Simulation summary

1. first transition state in the aqueous cleavage of the Ti-N bond of Ti(OH)3-NHTi(OH)3 (a cluster model of the oxidised surface of a nitride of Ti) by H2PO4⁻, 3 further explicit waters, etchant at 1 mol/L, a path on which the metal first binds the new group; at this point: Ti-O forms: B3LYP-D4/C-PCM ∠(incoming group···central atom–leaving group) 76 deg